{"formula": "monoclinic HfO2", "sg": "P21/c", "case": "W on Hf's site next to a vacancy of O, on the O site with 3 Hf neighbours at a mean 2.08 Å, net spin 2 μB at charge 0 and 3 μB at charge -1, in a metastable form at charge 0", "xc": "r²SCAN", "remark": "such barriers missed their lab check, and real ones can be far lower", "activation barrier for capture of an electron at charge 0, Marcus model [eV]": 0.00}